monolayer InSe on IrTe2 by r²SCAN+rVV10 => unrelaxed W_sep 0.333 J/m2, vertical separation d_z at the interface 3.16 Å, vacuum-level shift ΔE_vac upon sheet adsorption -0.126 eV
IrNb on amorphous SiO2 by r²SCAN (remark: a learned potential made the glass) => rigid work of separation 1.716 J/m2
Cr gate electrode on a-SiO2 by r²SCAN (remark: a learned potential made the glass) => rigid work of separation 1.877 J/m2
V3Ba gate electrode on a-SiO2 by r²SCAN (remark: a learned potential made the glass; the effective work function missed its lab check) => rigid work of separation 2.129 J/m2
W3La on amorphous SiO2 by r²SCAN (remark: a learned potential made the glass; the effective work function missed its lab check) => rigid work of separation 1.981 J/m2
W3Ru gate electrode on a-SiO2 by r²SCAN (remark: a learned potential made the glass) => rigid work of separation 1.482 J/m2
Zr3Ni on amorphous SiO2 by r²SCAN (remark: a learned potential made the glass; the effective work function missed its lab check) => rigid work of separation 2.399 J/m2
Tc3Mo gate electrode on a-SiO2 by r²SCAN (remark: a learned potential made the glass) => rigid work of separation 1.601 J/m2
Ta3Pd gate electrode on a-SiO2 by r²SCAN (remark: a learned potential made the glass) => rigid work of separation 1.512 J/m2
Lu gate electrode on a-SiO2 by r²SCAN (remark: a learned potential made the glass; the effective work function missed its lab check) => rigid work of separation 3.404 J/m2
NbSc gate electrode on a-SiO2 by r²SCAN (remark: a learned potential made the glass; the effective work function missed its lab check) => rigid work of separation 3.149 J/m2
CaCo gate electrode on a-SiO2 by r²SCAN (remark: a learned potential made the glass; the effective work function missed its lab check) => rigid work of separation 1.765 J/m2